At the r²SCAN level, SrO2 (I4/mmm) shows a bulk modulus of 87 GPa.
At the r²SCAN level, BeCo2O4 (P63mc) shows a bulk modulus of 249 GPa.
At the r2SCAN+rVV10 level, monoclinic Cs$_5$SnAs$_2$P (P2$_1$/c) shows a bulk modulus of 18 GPa.
At the r2SCAN+D4 level, orthorhombic SbP (Cmc2$_1$) shows a bulk modulus of 28 GPa.
At the r²SCAN level, tetragonal NaAgAl$_3$Si (P4/nmm) shows a bulk modulus of 58 GPa.
At the r²SCAN level, trigonal BaIr$_2$O$_6$ (P$\bar{3}$1m) shows a bulk modulus of 96 GPa.
According to r²SCAN, orthorhombic Hf$_2$TiPt$_3$Zn$_3$ (Cmcm) has a bulk modulus of 171 GPa.
According to r²SCAN, TiAl5 (P2/m) has a bulk modulus of 95 GPa.
At the GGA-PBEsol level, tetragonal Y$_2$Au$_6$Cd (I4/mmm) shows a bulk modulus of 118 GPa.
At the r²SCAN level, tetragonal Ba$_2$Pd (I4$_1$/amd) shows a bulk modulus of 15 GPa.
According to r²SCAN, orthorhombic HfTiCuAl$_5$ (Pmm2) has a bulk modulus of 121 GPa.
At the r²SCAN level, rhombohedral NiZr(BO$_3$)$_2$ (R$\bar{3}$) shows a bulk modulus of 172 GPa.
At the r²SCAN level, monoclinic Ca$_3$MgB$_8$O$_{16}$ (P2$_1$) shows a bulk modulus of 170 GPa.
According to r²SCAN, tetragonal Lu$_5$CN$_4$ (I4/mmm) has a bulk modulus of 175 GPa.
At the r2SCAN+rVV10 level, CsRbMgCd2Te4 (P212121) shows a bulk modulus of 15 GPa.
At the r²SCAN level, Ca3Ag4I10 (P-1) shows a bulk modulus of 12 GPa.
According to r²SCAN, tetragonal LaNi$_2$B$_2$C (I4/mmm) has a bulk modulus of 174 GPa.
At the r2SCAN+rVV10 level, monoclinic Ti$_3$Ru$_3$AsP$_2$ (Cm) shows a bulk modulus of 224 GPa.
At the r²SCAN level, monoclinic AgBiS$_2$ (C2/c) shows a bulk modulus of 42 GPa.
At the r2SCAN+rVV10 level, tetragonal MgHgIn$_2$ (P4/mmm) shows a bulk modulus of 49 GPa.
When As2Se3 (amorphous) is measured, the bulk modulus is 14.37 GPa (298 K, adiabatic). According to r2SCAN+rVV10, monoclinic As$_2$Se$_3$ (C2/m) has a bulk modulus of 28 GPa.
At the r²SCAN level, Ba2MgNbO6 (Fm-3m) shows a bulk modulus of 126 GPa.
At the r²SCAN level, Mn2Ni8Ga3Al2Si (R-3m) shows a bulk modulus of 179 GPa.
According to GGA-PBEsol, tetragonal Li$_2$CuSi$_2$ (I4$_1$/amd) has a bulk modulus of 78 GPa.
At the r²SCAN level, Nd2Ge2O7 (Fd-3m) shows a bulk modulus of 202 GPa.
According to r²SCAN, rhombohedral Gd$_3$LuGe$_4$O$_{14}$ (R$\bar{3}$m) has a bulk modulus of 214 GPa.
According to r2SCAN+rVV10, monoclinic Co$_3$Se$_4$ has a bulk modulus of 88 GPa.
At the r2SCAN+rVV10 level, trigonal HfZr$_2$Se$_6$ (P$\bar{3}$1m) shows a bulk modulus of 35 GPa.
At the r²SCAN level, trigonal MgGa$_5$N$_6$ (P31m) shows a bulk modulus of 176 GPa.
At the r²SCAN level, Tl2Zn3Se4 (P2/c) shows a bulk modulus of 32 GPa.
According to r2SCAN+rVV10, triclinic Li$_2$Cd$_3$GeTe$_3$Se$_2$S (P1) has a bulk modulus of 32 GPa.
According to r2SCAN+rVV10, tetragonal Ag$_2$ZnSiTe$_4$ (I$\bar{4}$) has a bulk modulus of 50 GPa.